Within HSE06 ΔSCF on r2SCAN geometries, an In atom (with a share of the trapped electrons; neighbours O at 2.13, 2.14, 2.15, 2.24 and 2.49 Å; nearest metal Ga at 2.92 Å; 2.0 Å from the defect) at an O vacancy (charge 0; the missing O was bonded to 2 In and 2 Ga; nearest metals In at 2.0 Å, In at 2.0 Å, Ga at 2.1 Å, Ga at 2.5 Å and Ga at 3.1 Å) in amorphous indium gallium oxide with an atomic In:Ga ratio of 1:5 (remark: not checked against measurements; a learned potential made the glass) is found to have an In 3d core-level binding energy shift relative to the In average in the defect-free film of -0.75 eV. W [Im-3m] (in tension along [210], other stresses relaxed) was studied in GGA-PBEsol, where its true stress σ at a tensile strain of 12.5% equals 30.2 GPa, its true stress σ at a tensile strain of 13.8% equals 29.7 GPa and its true stress σ at a tensile strain of 15% equals 28.6 GPa. vacant O site in amorphous Ga–Zn oxide (Ga:Zn = 1:1) was studied in HSE06 (relaxed in HSE06) (remark: a learned potential made the glass; not checked against measurements), where its inter-sample standard deviation of the long-range activation barrier for migration from the deepest site, charge state +2 equals 0.23 eV. Within ωB97M-V/SMD//B3LYP-D4, the aqueous oxidation of the Si-H bond of Si(SiH3)(NH2)(OH)-H (a cluster model of silicon with nitrogen) by HO2⁻ (3 more waters included explicitly, 1 mol dm⁻³ etchant, oxidation proceeds stepwise) (remark: this method missed its lab check; probably too high, as this functional overestimates saddles with a long O-O bond) is found to have a ΔG‡ of TS2 for H transfer with O–H formation, Si–H cleavage and O–O cleavage at 25 °C, measured from the separated reactants of 51.0 kJ/mol. Within CCSD(T)//ωB97X-D3(BJ), the RuF⁺ + NH2⁻ channel in the electron-impact ion-pair dissociation of gas-phase RuF(NH2) (remark: not checked against measurements) is found to have a reaction threshold energy from thermochemistry at 0 K of 10.92 eV. SnCl4 adsorbed on Si(110), with one H on each top Si atom (1.25 nm² cell, gas at 10 Pa) was studied in transition-state theory on optB88-vdW//r2SCAN+rVV10 (remark: not checked against measurements), where its log10 θ_eq of the intact molecule at 250 °C, neglecting reactions equals -8.3. a dangling bond of Si3≡Si• type near the Si(001)/SiO2 interface (model 3) (0.8 Å into the Si from interface 2, total charge +1, reaction: Si-H + H on an anion → bare Si + H2) was studied in r²SCAN (remark: one path at one site in one model; the H2 is bound to the site; the reactants have a lower arrangement; only H's modes are counted; the same calculation in HSE06 missed its lab check), where its ZPE correction to E_a,fwd with ordinary hydrogen (protium) equals -0.118 eV, its ZPE(TS) − ZPE(initial state), D isotope equals -0.084 eV, its zero-point contribution to the barrier of the back reaction with hydrogen equals -0.005 eV, its ΔZPE‡_rev (D) equals -0.003 eV, its ΔE_ZPE (reaction, H) equals -0.114 eV and its ZPE correction to ΔE_rxn with D in place of H equals -0.080 eV. PtCp adsorbed on Si-terminated PtSi(011) (axes b < a < c) was studied in rev-vdW-DF2, where its q_Bader(ads) equals -1.36 e, its adsorption-induced work function change at a coverage of one adsorbate per 1.58 nm² equals -0.66 eV and its highest harmonic vibrational frequency of the adsorbate equals 3116 cm⁻¹. Al on Hf's site in a stack of monoclinic HfO2(010) between W(110) electrodes with 5.6 more O per nm² (10.6 Å from the electrode's outer plane at interface 2, in the monoclinic HfO2, at a site bonded to 7 O, 9.4×10¹³ per cm²) was studied in HSE (remark: one site in one model), where its defect charge state with E_F aligned to the electrode Fermi level equals -1 e, its electrons donated by the defect to the electrode (Bader) equals -0.42, its minimum bond length at the Al atom (Al–O bond) equals 1.85 Å and its net atomic charge of Al from Bader analysis equals 2.59 e. The reaction Hf(NMe2)4 → Hf(NMe2)3* + NMe2* (Hf(NMe2)4 = tetrakis(dimethylamido)hafnium) at a full inhibitor layer of methanethiol (bound by MeSH → CH3S* + ½ H2; 6.1 per nm²) on bare Cu(111) (1.48 nm² cell) was studied in r2SCAN+rVV10 (remark: a surface atom is drawn up, over an unknown barrier; an unconfirmed saddle), where its q_B(reacting Cu, TS) from Bader charge analysis equals 0.62 e, its q_B(reacting Hf, TS) from Bader charge analysis equals 2.29 e and its q_B(reacting N, TS) from Bader charge analysis equals -1.21 e. Within DD-r2SCAN, Au on Zr's site in monoclinic ZrO2 [P21/c] (in its lowest form at each charge) (remark: not checked against measurements) is found to have a relaxation volume of the defect with charge +2, electron chemical potential at the VBM of -0.8 Å3 and a relaxation volume ΔV_rel of the +2 charge state, Fermi energy at the conduction band edge of -0.2 Å3. Within PBE0-D3(BJ), the gas-phase reaction Ta(NtBu)(NEt2)3 + HF → Ta(NtBu)F(NEt2)2 + HNEt2 is found to have a transition-state imaginary wavenumber (magnitude) of 230 cm⁻¹, a breaking F-H bond length in the transition state of 1.088 Å, a breaking Ta-N bond length in the transition state of 2.125 Å, an internuclear distance of the partially formed N-H bond in the activated complex of 1.340 Å and an internuclear distance of the partially formed Ta-F bond in the activated complex of 2.700 Å. Within ωB97M-V//ωB97X-D3(BJ), formation of the Cl⁺ fragment ion from gaseous SbCl3(OH2)⁺ by neutral loss of SbCl2(OH2) (remark: not checked against measurements) is found to have a dissociation energy at 0 K of 6.75 eV. Within r2SCAN+rVV10, monoclinic HfO2, space group P21/c, with Sc on 3.12% and Ta on 3.12% of cation sites (zero stress, one Hf30ScTaO64 special quasirandom structure (SQS)) is found to have a monoclinic angle β of 99.3 degrees and a unit-cell volume per cation site of 34.14 Å3. SiMe3Cl adsorbed on bare β-Mo2N(001) (coverage 0.69 per nm², reacted: split into SiC3H9 (on Mo) and Cl (on Mo), 1 Si-Cl bond opened) was studied in r2SCAN+rVV10 (remark: this method missed its lab check; the surface is metastable, as it has a lower form; other products may be lower), where its reactive adsorption energy relative to the gas-phase molecule (negative = exothermic) equals -2.27 eV. Within PBE0-D3(BJ)/SMD//B3LYP-D4, the aqueous cleavage of the Zn-O bond of Zn(OH)(H2O)2-OIn(OH)2(H2O) (a cluster model of an oxide of In, Ga, Zn or Sn, such as IGZO or ITO) by HF2⁻ (3 further explicit waters, etchant at 1 mol/L, an alternative to the lowest path found, a path on which the metal first binds the new group) (remark: this method missed its lab check; the metal has fewer neighbors than in many solids, so may react far more easily than its film; the metal may hold too few waters; ωB97M-V's barriers on metals are below measured ones; forms with a further bridge, which can be much lower, were left out) is found to have a Gibbs free energy of activation ΔG‡ at 25 °C for the greatest climb from the reactants or any previously reached minimum of 44.8 kJ/mol.